{"compound": "Tl4OBrF", "space_group": "P21/m", "method": "r2SCAN+rVV10", "electrons per atom (filled shells, Br 4p)": 5.3, "band centre from the valence band top (filled shells, Br 4p) [eV]": -1.93, "electrons per atom (filled shells, F 2p)": 5.6, "band centre from the valence band top (filled shells, F 2p) [eV]": -3.51}
{"compound": "antifluorite sodium telluride", "method": "r2SCAN+rVV10", "electrons per atom (filled shells, Te 5s)": 1.8, "band centre from the valence band top (filled shells, Te 5s) [eV]": -9.20, "electrons per atom (filled shells, Te 5p)": 5.3, "band centre from the valence band top (filled shells, Te 5p) [eV]": -0.72}
{"compound": "Y2WRu5B2", "space_group": "P4/mbm", "method": "r2SCAN meta-GGA", "electrons per atom (filled shells, Y 4d)": 2.1, "band centre from the Fermi level (filled shells, Y 4d) [eV]": -2.55, "electrons per atom (filled shells, W 5d)": 4.6, "band centre from the Fermi level (filled shells, W 5d) [eV]": -3.08, "electrons per atom (filled shells, Ru 4d)": 7.3, "band centre from the Fermi level (filled shells, Ru 4d) [eV]": -2.42}
{"compound": "YIn4I7", "space_group": "C2/m", "method": "r2SCAN+rVV10", "electrons per atom (filled shells, Y 4d)": 1.8, "electrons per atom (filled shells, In 5s)": 1.9, "band centre from the valence band top (filled shells, In 5s) [eV]": -3.06, "electrons per atom (filled shells, In 5p)": 1.0, "electrons per atom (filled shells, I 5p)": 5.3, "band centre from the valence band top (filled shells, I 5p) [eV]": -2.18}
{"compound": "Sc5ZrIr6", "space_group": "Immm", "method": "r2SCAN meta-GGA", "electrons per atom (filled shells, Sc 3d)": 1.8, "band centre from the Fermi level (filled shells, Sc 3d) [eV]": -3.23, "electrons per atom (filled shells, Zr 4d)": 3.0, "band centre from the Fermi level (filled shells, Zr 4d) [eV]": -3.73, "electrons per atom (filled shells, Ir 5d)": 8.1, "band centre from the Fermi level (filled shells, Ir 5d) [eV]": -3.33}
{"compound": "quaternary Heusler MnFeCoSi", "method": "r2SCAN meta-GGA", "electrons per atom (filled shells, Si 3p)": 3.2, "band centre from the Fermi level (filled shells, Si 3p) [eV]": -4.67}
{"compound": "Cu2NiSnSe4 (CNTSe)", "space_group": "C2", "method": "r2SCAN meta-GGA", "electrons per atom (filled shells, Cu 3d)": 9.7, "band centre from the Fermi level (filled shells, Cu 3d) [eV]": -2.30, "electrons per atom (filled shells, Ni 3d)": 8.6, "band centre from the Fermi level (filled shells, Ni 3d) [eV]": -2.66, "electrons per atom (filled shells, Sn 5s)": 1.4, "band centre from the Fermi level (filled shells, Sn 5s) [eV]": -8.35}
{"compound": "Sr2Rh4GeAs3", "space_group": "P-4m2", "method": "r2SCAN meta-GGA", "electrons per atom (filled shells, Rh 4d)": 8.4, "band centre from the Fermi level (filled shells, Rh 4d) [eV]": -2.81, "electrons per atom (filled shells, Ge 4s)": 1.5, "band centre from the Fermi level (filled shells, Ge 4s) [eV]": -9.02, "electrons per atom (filled shells, Ge 4p)": 2.8, "band centre from the Fermi level (filled shells, Ge 4p) [eV]": -3.43}